Computed values

crystal, symmetry, system, theory, remark, result
HfZrO4, Pc, "Si on Hf's site next to a vacancy of O, polar orthorhombic phase, Hf and Zr in alternate (001) planes, charge -1, spin 1/2, on the O site with 2 Hf and 1 Zr at a mean 2.11 Å, about C1 symmetry, nucleus: Zr with 7 O at 2.09 to 2.29 Å, 3.12 Å from the atom with the most spin", PBEsol on HSE06 geometries, -, quadrupole interaction constant eQV_zz/h for zirconium-91 18.6 MHz; atomic spin population (Voronoi partitioning) 0.103 electrons
"dissociation of adsorbed AlI₃ into adsorbed AlI₂ and I on the F-covered, Al-terminated Al₃Ti(110) surface (15.0 F nm⁻²)", -, periodic surface cell of 1.4 square nanometres, RPBE//rev-vdW-DF2, "the layer has a lower arrangement that the search missed; the surface itself rearranges; the layer rearranges into a higher form than its reference, and a lower one may exist; may include a further rebuilding of the surface; any barrier to entering the layer is left out; only an estimate, as no saddle converged", transition-state energy relative to the gas-phase reactant 1.34 eV
near-interface Si_C defect in Al₂O₃/4H-SiC(0001), -, "in 4H-SiC, 3.2 Å from interface 2 on the C face (0001̄) facing Al₂O₃, bonded to 4 Si", HISS, one site in one model; one charge is only metastable; the same calculation in HSE06 missed its lab check, (+2/+1) charge transition level above the VBM of 4H-SiC -0.17 eV
hydroxylated anatase TiO₂(001) surface (4.7 terminal OH/nm²), -, "N atom (in C6H18N3O3Ti; bonded to 2 C and Ti; one of 3 alike) of the adsorbed product of the step O-Ti(NMe2)3* + O3 → O-Ti(NMe2)2(NMeCH2-OOOH)* (earlier: Ti(NMe2)4 binds at O-H and loses NMe2 as HNMe2), adsorbate coverage of 0.78 per nm²", r²SCAN+rVV10, the real surface's full reconstruction is left out; the product may have lower forms, minimum N–C bond length 1.39 Å; maximum N–C bond length 1.46 Å; bonded N–Ti distance 1.94 Å; Δz above the uppermost heavy atom of the adsorbate-free surface 2.2 Å
monoclinic ZrO₂, P2₁/c, "substitutional Nb on the Zr site adjacent to interstitial F, charge -2, spin 1, about C1 symmetry, nucleus: O with 2 Zr at 2.04 to 2.10 Å, 1 Nb at 2.18 Å and 1 F at 2.30 Å, 2.18 Å from the atom with the most spin", DD-PBE0 on HSE06 geometries, -, isotropic ¹⁷O HFCC 0.63 MHz; anisotropic part b of the ¹⁷O hyperfine interaction (A∥ = a_iso + 2b) 1.37 MHz; ¹⁷O quadrupole coupling constant 2.72 MHz; atomic spin population (Voronoi partitioning) 0.043 electrons
Ta₂Si, I4/mcm, "freestanding 1.16-nm-thick (110)-oriented thin film, 11 atomic planes, both surfaces ending in Ta 0.75 Å above the adjacent Si plane as cut", RPBE on rescaled r²SCAN geometries, -, DOS at EF 0.791 states/(eV atom)
"hydrogenated amorphous silicon, with 10% H (modelled as H12Si108)", -, "reaction Si-Si + HCl → Si-Cl + H-Si of one molecule with one Si-Si bond, at one 2.29 Å bond picked as typical, with the attacked Si bonded to 1 H and 3 Si, and the leaving Si to 4 Si at angles of 103°, 113° and 123° to the bond", PBE0-D3(BJ) on r²SCAN+rVV10 geometries, a learned potential made the glass, calculated E_LUMO − E_HOMO at Γ for the starting cell without the molecule 2.23 eV; calculated HOMO–LUMO gap of the reactant-complex cell at Γ 2.19 eV
non-crystalline In–Ga–Zn oxide with [In]:[Ga]:[Zn] = 1:3:2, -, "O atom (neighbours Ga at 1.93 Å (which has 5 O), Ga at 1.99 Å (5 O), Ga at 2.03 Å (4 O), In at 2.28 Å (5 O); 2.35 Å from the defect) at an O vacancy (charge 0; the missing O was bonded to 1 In and 2 Ga; nearest metals Ga at 1.6 Å, Ga at 1.8 Å, In at 2.5 Å, Ga at 3.0 Å and Zn at 3.2 Å)", HSE06 ΔSCF on r²SCAN geometries, not checked against measurements; a learned potential made the glass, "O 1s chemical shift in binding energy, referenced to the average of all O sites in the defect-free film 0.23 eV"
formation of Ta(SiHClI)I₄ from TaI₅ and SiHCl via gas-phase insertion, -, -, ωB97X-D3(BJ), the bond is only partly broken in the product, reaction entropy change ΔS at 298 K and a pressure of 1 bar -172.0 J/(mol K); zero-point vibrational energy contribution to the heat of reaction 10.8 kJ mol⁻¹
formation of [Pt(NH₂OH)₂(H₂O)₂]²⁺ from [Pt(NH₂OH)(H₂O)₃]²⁺ and NH₂OH in aqueous solution with release of H₂O, -, "ligand, in any protonation state: hydroxylamine", LC-ωPBE-D3(BJ)/SMD//B3LYP-D4 with no outer waters, the same calculation in ωB97M-V/SMD missed its lab check; the method's mean absolute error on like measurements is 10.4 log units, log10 K_assoc at T = 25 °C 12.8
non-crystalline In–Ga–Zn oxide with [In]:[Ga]:[Zn] = 1:3:6, -, "random atom, defects: none", r²SCAN ΔSCF, not checked against measurements; a learned potential made the glass, "O 1s BE shift vs. the defect-free film's O mean (average of 64 sites) -0.04 eV; XPS binding-energy shift of O 1s from the oxygen average in the defect-free film (lowest value among 64 sites) -1.23 eV; O 1s core-level shift (CLS) from the mean O 1s BE of the defect-free film, maximum across 64 sites 1.30 eV; 1-sigma scatter of the oxygen 1s core-electron binding energy shift (ΔCEBE) across 64 sites 0.45 eV; ΔEB(O 1s) averaged over the 8 sites with a first coordination shell of 2 Ga and 1 Zn, measured from the mean O value in the film without defects 0.41 eV; ΔEB(O 1s) averaged over the 3 sites with a first coordination shell of 2 Ga and 2 Zn, measured from the mean O value in the film without defects 0.66 eV"
Ti₂N, P4₂/mnm, "Na diffusing by the vacancy mechanism, replacing titanium, with a titanium-site vacancy as its partner", optB86b-vdW on r²SCAN geometries, not checked against measurements; activation energies built on it missed their lab check, "Em along [001] 2.24 eV; Em (3D), upper bound 2.50 eV; maximum saddle-point energy of the dopant-moving jumps, with the lowest dopant–vacancy pair as zero 0.81 eV"
a-InGaZnO₄ (cooling rate 3 K/ps), -, "Zn atom (bonded to 4 O; 2.54 Å from the defect) at an O vacancy (charge +2; the missing O was bonded to 2 In and 2 Zn; nearest metals Zn at 2.1 Å, In at 2.2 Å, In at 2.3 Å, Zn at 2.5 Å and Ga at 2.7 Å)", DFT (r2SCAN), such values missed their lab check; a learned potential made the glass; includes a lasting rearrangement of the glass, ⁶⁷Zn quadrupole coupling constant (C_Q) 24.2 MHz; quadrupolar asymmetry parameter ηQ 0.72
the gas-phase reaction In(iPr-amd) + H2O → In(OH) + HiPr-amd, -, "iPr-amd: N,N'-diisopropylacetamidinato", transition-state theory on CCSD(T)//PBE0-D3(BJ), not checked against measurements; the saddle lies below the separated products; the reactants first form a complex; the barrier from the reactants' complex may be much higher, base-10 logarithm of the per-molecule reaction rate in s⁻¹ at 400 °C and p(co-reactant) = 100 Pa 2.9
2H-MoS2, P63/mmc, "W on Mo's site next to a vacancy of S, 2H polytype, at the measured lattice, charge 0, atom: S with 1 W at 2.38 Å and 2 Mo at 2.41 to 2.42 Å, 2.4 Å from the defect", DFT (r2SCAN), -, ground-state partial charge on sulfur from Bader analysis -0.63 e; change in S Bader charge relative to the perfect crystal -0.01 e
"initially bare TiN(100), then modified (added H: 22.4 per nm²)", -, "recoil ejection of NH3 from the surface, kick along the outward normal to the group NH3 as a whole, which has 1 N-Ti bond to the surface and whose N lies 0.64 Å below the highest atom, 0.71 nm² cell at 0 K", r²SCAN molecular dynamics, "not checked against measurements; may be off, as the trajectory didn't conserve energy well; the threshold for a recoil of one of its atoms alone could be quite different", threshold recoil energy Eth 1.15 eV; ratio of threshold recoil energy to frozen-atom removal energy 1.00
non-crystalline In–Ga–Zn oxide with [In]:[Ga]:[Zn] = 10:1:1, -, "O atom (of a hydroxyl; neighbours In at 2.19 Å (which has 6 O), In at 2.20 Å (4 O); H at 0.992 Å; 0.99 Å from the defect) at interstitial H (charge -1; as a hydroxyl; nearest metals In at 2.7 Å, In at 2.8 Å, In at 2.8 Å, In at 3.0 Å and In at 3.0 Å)", HSE06 on r²SCAN geometries, "such values missed their lab check; a learned potential made the glass; metals trap two of the electrons, and in HSE06 such forms are almost never as stable as charge +1; includes a lasting rearrangement of the glass; the sign means little, as η is near 1", oxygen-17 quadrupolar coupling C_Q 5.13 MHz; quadrupolar asymmetry parameter ηQ 0.90
gaseous c-C4H3F5, -, "name: 1,1,2,2,3-pentafluorocyclobutane", binary-encounter-Bethe (BEB) theory on G0W0 levels//ωB97X-D3(BJ), not checked against measurements, E(σ_max) for electron-impact ionization 107 eV
an N vacancy near the interface of Si3N4 on the polar faces of GaN, -, "3.7 Å into the amorphous Si3N4 from interface 2, the N face, (000-1), of GaN against Si3N4, at a site bonded to 3 Si", TASK, one site in one model; includes a wider rearrangement of the stack; the carrier is trapped on other atoms nearby; not converged with the cell's size; the same calculation in HSE06 missed its lab check, "spacing of the (q/q−1) and (q+1/q) charge transition levels, U_eff = ε(q/q−1) − ε(q+1/q), at q = +1 0.98 eV; spacing of the (q/q−1) and (q+1/q) charge transition levels, U_eff = ε(q/q−1) − ε(q+1/q), at q = 0 -0.06 eV"
the reaction C2H2* → CHC* + H* on Si-terminated ZrSi2(021) (axes c < a < b), -, -, optB88-vdW//rev-vdW-DF2, not checked against measurements, ΔrE for separately adsorbed species 0.19 eV
non-crystalline In–Ga–Zn oxide with [In]:[Ga]:[Zn] = 2:1:3, -, "Zn atom (with a share of the trapped electrons; neighbours O at 1.90 and 2.01 Å; nearest metal In at 2.55 Å; 1.17 Å from the defect) at an O vacancy (charge 0; the missing O was bonded to 1 In and 2 Zn; nearest metals Zn at 1.2 Å, In at 1.8 Å, Zn at 2.5 Å, Zn at 3.3 Å and Zn at 3.3 Å)", DFT (r2SCAN), such values missed their lab check; a learned potential made the glass, ⁶⁷Zn quadrupole coupling constant (C_Q) 44.4 MHz; quadrupolar asymmetry parameter ηQ 0.56
"SiH₂Cl₂* → SiH₂Cl* + Cl* step on Co/Si-terminated CoSi(100) carrying 1.3 preadsorbed N,N'-diisopropylacetamidinate (iPr-amd) ligands per nm²", -, "1.56 nm² cell, iPr-amd: N,N'-diisopropylacetamidinate", harmonic transition-state theory on RPBE//rev-vdW-DF2, "the barrier may be too high, as the path starts above the reactants' lowest state", "300 °C reverse rate constant per site at unit coverages, log10(k/s⁻¹) 3.0; log10 of the reactive sticking coefficient at 300 °C, neglecting site blocking by the layer -8.5"
La on Hf's site in a stack of amorphous HfO2 between TiN(001) electrodes, -, "2.5 Å from the electrode's outer plane at interface 1, at a site bonded to 1 N + 5 O, 8.6×10¹³ per cm²", hybrid DFT (HSE06), one site in one model; includes a wider rearrangement of the stack; far spins add noise; a hybrid's energy for a metal is a doubtful reference; not checked against measurements, defect formation energy at the Fermi energy of the electrode relative to double-hcp lanthanum and hcp hafnium -0.37 eV
zinc blende GaN with Mg on 8.33% of the cation sites and Ge on 8.33% of the cation sites, -, "stress-free, one quasi-random Ga40Mg4Ge4N48 cell", DFT (LDA), not checked against measurements, ΔE relative to wurtzite -3.3 meV per formula unit
Ta, Im3̄m, "interstitial P, most stable position, P coordination: 6 Ta", DFT (r2SCAN), -, "P vibrational energy ħω (lowest of three modes, frozen host lattice) 48 meV; P vibrational energy ħω (middle of three modes, frozen host lattice) 48 meV; highest of the three localised-mode energies of phosphorus (frozen host) 70 meV"
bare Mo(110), -, "loss peak (mostly the C-H stretch of CH3 bonded to C; the lower in wavenumber of 2 such) in the infrared difference spectrum (after less before, reacting groups only, field normal to the surface, 20 cm-1 line width) of the step Et* → CH2=CH2* + H* (earlier: Et is adsorbed alone), 1.1 nm² cell", r²SCAN+rVV10, not checked against measurements; the product may have lower forms, "magnitude of the negative IR difference peak per cell, as the intensity of one line of equal height 10 km/mol"
an O vacancy near the interface of Al2SiO5 on GaN(0001), -, "1.5 Å into the amorphous Al2SiO5 from interface 2, the N face, (000-1), of GaN against Al2SiO5, at a site bonded to 2 Al + 1 Si, Fermi level at the VBM of GaN, against O2 molecules", hybrid DFT (HSE06), one site in one model; not checked against measurements, formation energy (q = +1) 3.63 eV; formation energy (q = 0) 5.70 eV
reaction SiH3CH3* → CH3* + SiH3* on Si-terminated IrSi(011) (axes b < a < c) precovered with 7.6 Si per nm², -, periodic surface cell of 1.57 square nanometres, r²SCAN+rVV10//rev-vdW-DF2, the same calculation in rev-vdW-DF2 missed its lab check on clean surfaces' barriers; the surface itself rearranges, activation energy (Ea) relative to the adsorbed reactant state 1.46 eV; reverse reaction barrier with respect to separately adsorbed products 2.64 eV; transition-state energy relative to the gas-phase reactant 1.06 eV
Si₂N₂O, Cmc2₁, "substitutional B on the Si site, spin state with total moment 2 μB for defect charge +1 and 1 μB for defect charge 0", HISS, such values missed their lab check, "energy released on relaxing charge state +1 from the equilibrium geometry of charge state 0 to its own 1.10 eV; Huang–Rhys factor in charge state +1, starting from the geometry of charge state 0 14; 1D effective phonon energy ħΩ, charge +1, +1/0 CCD 72 meV; energy released on relaxing charge state 0 from the equilibrium geometry of charge state +1 to its own 1.21 eV; Huang–Rhys factor in charge state 0, starting from the geometry of charge state +1 14; 1D effective phonon energy ħΩ, charge 0, +1/0 CCD 81 meV"
"TiO₂/HfO₂ superlattice (anatase structure, (100) orientation)", -, "2 and 2 cation planes in turn, stress-free, space group Pmna", r²SCAN+rVV10, not checked against measurements; functionals give different space groups, O contribution to the valence band maximum 0.97; Ti contribution to the conduction band minimum 0.84; Hf contribution to the conduction band minimum 0.10; O contribution to the conduction band minimum 0.07
MgZn₃Se₄, P4̄3m, "substitutional Sb on the Mg site, ordered phase of the alloy", hybrid DFT (HSE06), -, "zero-phonon line (ZPL) for electron capture at q = +2 2.04 eV; relaxation energy E_rel (electron capture, initial charge +2) 0.35 eV; average phonon energy for electron capture in charge state +2 24 meV; lower-bound estimate of the Huang–Rhys parameter S for electron trapping in charge state +2 14.4; classical barrier for nonradiative electron capture in the +2 charge state 2.06 eV; Eem (radiative e⁻ capture, initial charge +2) 1.69 eV"
excess Mn atom in non-crystalline HfSiO₄, -, "q = 0, ensemble mean over amorphous models, lowest-energy site in each", PBEsol on r²SCAN geometries, not checked against measurements; a learned potential made the glass, solution energy referenced to bulk Mn 2.00 eV; solution energy referenced to the isolated Mn atom -2.55 eV